Computed values

polar orthorhombic (Pca21) ZrO2 with Sc on 6.25% of the cation sites and compensating vacancies on 1.56% of the O sites, stress-free, one quasi-random Zr30Sc2O63 cell, single domain, axis 1 the long one and 3 along the polarization as counted from fluorite by LDA (remark: not checked against measurements) => elastic constant C11 386 GPa, elastic constant C22 386 GPa, elastic constant C33 379 GPa, elastic constant C23 134 GPa, elastic constant C13 129 GPa, elastic constant C12 163 GPa
wurtzite Zn0.67Mg0.33O with S on 4.17% of the anion sites, stress-free, one quasi-random Zn32Mg16O46S2 cell, single domain by PBEsol (remark: not checked against measurements) => elastic constant C11 191 GPa, elastic constant C12 111 GPa, elastic constant C13 98 GPa, elastic constant C33 184 GPa, elastic constant C44 40 GPa
Zn and Zr co-doped wurtzite Al0.75Sc0.25N (2.08% and 2.08% of cation sites, respectively), σ = 0, monodomain, single SQS configuration, Al34Sc12ZrZnN48 by LDA (remark: not checked against measurements) => elastic constant C11 319 GPa, elastic constant C12 154 GPa, elastic constant C13 137 GPa, elastic constant C33 227 GPa, elastic constant C44 99 GPa
calcium-doped HfO2 in the polar Pca2_1 phase, Ca on 9.38% of cation sites with compensating V_O on 4.69% of O sites, σ = 0, Hf29Ca3O61 SQS (one configuration), monodomain, direction 1 = longest axis, direction 3 = +P defined from the fluorite structure by PBEsol (remark: not checked against measurements; the polar phase is strongly distorted; a more distorted form of the stress-free polar phase is lower) => elastic constant C11 303 GPa, elastic constant C22 372 GPa, elastic constant C33 379 GPa, elastic constant C23 129 GPa, elastic constant C13 108 GPa, elastic constant C12 127 GPa
polar orthorhombic (Pca21) ZrO2 with Ca on 3.12% of the cation sites and compensating vacancies on 1.56% of the O sites, (001) film at -2% biaxial strain, one quasi-random Zr31CaO63 cell, single domain, axis 1 the long one and 3 along the polarization as counted from fluorite by PBEsol (remark: not checked against measurements) => elastic constant C11 408 GPa, elastic constant C22 366 GPa, elastic constant C33 389 GPa, elastic constant C23 143 GPa, elastic constant C13 137 GPa, elastic constant C12 191 GPa
scandium-doped wurtzite AlN (37.5% of cation sites), σ = 0, monodomain, single SQS configuration, Al30Sc18N48 by r2SCAN => elastic constant C11 304 GPa, elastic constant C12 146 GPa, elastic constant C13 134 GPa, elastic constant C33 197 GPa, elastic constant C44 100 GPa
wurtzite-phase AlN, biaxially strained (+3%) (0001) film, monodomain state by LDA (remark: not checked against measurements) => elastic constant C11 344 GPa, elastic constant C12 102 GPa, elastic constant C13 110 GPa, elastic constant C33 275 GPa, elastic constant C44 127 GPa
gallium- and scandium-doped Pca2_1 Hf0.5Zr0.5O2 with the two dopants on 6.25% and 6.25% of the cation sites respectively and 3.12% of the O sites vacant for charge compensation, σ = 0, Hf14Zr14Ga2Sc2O62 SQS (one configuration), monodomain, direction 1 = longest axis, direction 3 = +P defined from the fluorite structure by PBEsol (remark: not checked against measurements; a more distorted form of the stress-free polar phase is lower) => elastic constant C11 307 GPa, elastic constant C22 353 GPa, elastic constant C33 353 GPa, elastic constant C23 123 GPa, elastic constant C13 96 GPa, elastic constant C12 119 GPa